Compound & Case & Functional & Remark & Bader partial charge on the lanthanum atom [e] & Total Bader charge on the ligands [e] & Outward shift of the La atom [Å] & Minimum La-surface bond length [Å] & Number of remaining La–surface bonds \\
\hline
LaCl$_{3}$ (10$\bar{1}$0) & top La atom (originally bonded to 8 Cl) carrying 2 PF3, 1.96 nm² supercell & r2SCAN+rVV10 & a state may be metastable & 2.08 & 0.03 & -0.06 & 2.75 & 7 \\